According to optB88-vdW//rev-vdW-DF2, surface-bound SiH₃ on the mixed Co/Si-terminated (110) plane of CoSi₂ (lateral cell area: 1.21 nm²) (remark: not checked against measurements) has an E_form per adsorbate (mean, 6.6 nm⁻², reference states SiH₄(g), H₂(g)) of -0.66 eV, an E_form per adsorbate (mean, 7.4 nm⁻², reference states SiH₄(g), H₂(g)) of -0.49 eV, an E_form per adsorbate (mean, 8.2 nm⁻², reference states SiH₄(g), H₂(g)) of -0.31 eV and an E_form per adsorbate (mean, 9.9 nm⁻², reference states SiH₄(g), H₂(g)) of 0.05 eV.
At the ωB97M-V/SMD//B3LYP-D4 level, the intermediate in the aqueous cleavage of the Si-H bond of Si(GeH3)F2-H (a cluster model of SiGe) by water (3 further explicit waters, in pure water, associative path; at this point: adduct) shows a Si(central)–H(leaving) Wiberg index of 0.86, a partial charge on the central Si from IAO population analysis of 1.36 e, a partial charge on the leaving hydrogen from intrinsic atomic orbital analysis of -0.22 e and a Wiberg bond order (WBO) of the new silicon–oxygen bond of 0.65.
According to rev-vdW-DF2//r²SCAN+rVV10, the reaction [C4H9S]* + Mo(cht)(CO)3 → [C4H9S]Mo(cht)(CO)2* + CO (Mo(cht)(CO)3 = tricarbonyl(cycloheptatriene)molybdenum) at a full inhibitor layer of butanethiol (bound by BuSH → C4H9S* + ½ H2; 5.9 per nm²), less one molecule per cell, on Mo (110), bare (slab cell with a surface area of 1.54 nm²) (remark: not checked against measurements; a structure isn't fully relaxed; from a constrained structure, not a true saddle) has an apparent barrier (transition state vs. separated reactants) of 4.35 eV and an energy barrier with respect to the adsorbed state of 4.97 eV.
According to DD-PBE0, amorphous indium zinc oxide (1:1 In:Zn) with one O replaced by F (site mean, E_F set to the CBM, μ values = ½E(F₂) and ½E(O₂)) (remark: a learned potential made the glass; not checked against measurements; the sites that gave a value needn't be typical; some sites trap no further electrons; some of its traps are shallow in r2SCAN, and may ionise in a larger cell) has an E_form, charge state -1 of 0.71 eV.
According to ωB97X-D3(BJ), gaseous RuF2(CO)2⁻ (doublet, anion of: dicarbonyldifluororuthenium) has a Hirshfeld charge on Ru of 0.34 e, a Hirshfeld charge per F atom of -0.46 e, a Hirshfeld charge on each CO ligand of -0.21 e, a Hirshfeld spin density on Ru of 1.00, a Hirshfeld spin population on each F atom of 0.01 and a Hirshfeld spin population on each CO ligand of -0.01.
At the HSE06-D3//r²SCAN+rVV10 level, BuPO3H2 adsorbed on hydroxylated monoclinic ZrO2(-111), with 4.5 bridging OH per nm² (coverage 0.75 per nm², reacted: split into C4H10PO3 (on Zr) and H (on O), 1 O-H bond opened) (remark: not checked against measurements; other products may be lower) shows a reactive adsorption energy relative to the gas-phase molecule (negative = exothermic) of -3.09 eV.
According to transition-state theory on rev-vdW-DF2//r²SCAN+rVV10, the reaction [C4H10O3Si]H* + Ru(EtCp)2 → [C4H10O3Si]Ru(EtCp)* + EtCpH (Ru(EtCp)2 = bis(ethylcyclopentadienyl)ruthenium) at a full inhibitor layer of butyltrihydroxysilane (bound by Si(nBu)(OH)3 → SiC4H11O3* + H*; 2.8 per nm²), less one molecule per cell, on amorphous SiO₂ with a methylated surface, used as a model of SiOCH, having 2.8 Si-CH₃ and 1.4 OH per square nanometer (lateral cell area 1.45 nm², under 10 Pa of gas) (remark: not checked against measurements; an unconfirmed saddle; one patch of a glass that a learned potential made; the slab may have a lower form; with estimated vibrations) has an Arrhenius E_a of the reaction from the adsorbed state at 250 °C of 1.70 eV, a log10 of the forward rate constant from the adsorbed state (s⁻¹) at 250 °C of -3.5, a log10 of the back-reaction rate constant in s⁻¹ at 250 °C of 9.3 and a log10 γ (γ = reaction probability per collision) at 250 °C of -16.5.
At the LAK level, ZrTi₂O [Cmmm] (r²SCAN meta-GGA geometry, axes labelled b, a, c from longest to shortest) shows a ballistic conductance per unit area across the (111) plane of 0.468 ×10¹⁵ S/m².
According to DFT (PBEsol), the Mn–vacancy pair moving on the Ta sublattice in theta-TaN (path: the lowest for long-range travel within one plane) (remark: not checked against measurements) has a lowest eigenvalue of the saddle-point elastic dipole tensor relative to the orientation-averaged ground state (positive for lattice expansion) of 0.1 eV, an intermediate principal value of the saddle-point elastic dipole tensor relative to the orientation-averaged ground state (positive = expansive) of 2.4 eV and a largest principal value of the saddle-point elastic dipole tensor relative to the orientationally averaged ground-state dipole tensor (positive for lattice expansion) of 16.4 eV.
According to DFT (PBEsol), the band of the N-C stretch of CH2 bonded to C and N (mixed with the N-C stretch of CH3 bonded to N; skeletal bend at Hf bonded to three N and Si; 3 modes per cell) at the reacting site after the step Si-H* + Hf(NEtMe)4 → Si-Hf(NEtMe)3* + HNEtMe on H-passivated Si(111) surface with one H bonded to each top-layer Si (A_cell = 1.2 nm²) (remark: the product may have lower forms) has a mean bond length ⟨r⟩ of the stretching bonds of 1.450 Å.
According to PBEsol ΔSCF on r²SCAN+rVV10 geometries, an O atom (bonded to C and Al; accepting 2 H bonds from N) of intact adsorbed AlMe2(OiPr) on a-Si₃N₄ with 4.3 NH₂/nm² and 4.3 NH/nm² (surface coverage 0.86 nm⁻²) (remark: its lab check passed, but had no case like this; one small patch, and a learned potential made the glass; the surface is metastable, as it has a lower form) has an O 1s BE (vs. E_vac of the adsorbate-free surface, one-point calibration to experiment) of 534.84 eV.
At the transition-state theory with Eckart tunneling on r²SCAN-D4//ωB97X-D3(BJ) level, the gas-phase ligand exchange IrF6 + BCl3 → IrClF5 + BCl2F (remark: not checked against measurements; strong spin-orbit coupling is left out) shows a log₁₀[k_∞(100 °C)/(cm³ molec⁻¹ s⁻¹)] of -29.1, a log₁₀[k_∞(200 °C)/(cm³ molec⁻¹ s⁻¹)] of -25.9, a log₁₀[k_∞(300 °C)/(cm³ molec⁻¹ s⁻¹)] of -23.7 and a log₁₀[k_∞(400 °C)/(cm³ molec⁻¹ s⁻¹)] of -22.2.